Calculated properties

Cr5TlSe8 [C2/m] by r2SCAN -> max. atomic moment 2.94 Bohr magnetons, net magnetization 0.57 T
LiRbCsI3 [Cmcm] by r2SCAN -> formation energy -1.6 eV/atom
LuLiSi2N4 [Pc] by r2SCAN, on the structure from r2SCAN -> high-frequency dielectric constant calculated with r2SCAN 4.61
CrMn2NaO6 [C2/m] by r2SCAN+rVV10 -> theoretical band gap 1.4 eV
CoLuSb [F-43m] by r2SCAN -> formation energy -0.6 eV/atom
In2FeZr6 [P-62m] by PBEsol -> average volume per atom 21 Å³ per atom
NaAgF3 [Cc] by r2SCAN -> density 4.33 g/cm^3, energy relative to the most stable decomposition products 18 meV atom⁻¹, E_coh 3.29 eV/atom
TiK3Cl6 [P21/c] by r2SCAN+U+rVV10 -> formation energy -2.2 eV/atom
La3Si2 [P4/mbm] by r2SCAN -> formation energy -0.7 eV/atom
PdLi2S2 [C2/m] by HSE06 -> theoretical minimum direct band gap 2.33 eV
TaI4Br [C2/c] by HSE06 -> theoretical minimum direct band gap 1.99 eV
Ni2PdSe2 [I4/mmm] by r2SCAN (remark: the magnetic order is undecided) -> max. atomic moment 0.22 Bohr magnetons, net magnetization 0.08 T, absolute value of the spin polarization at EF 1 %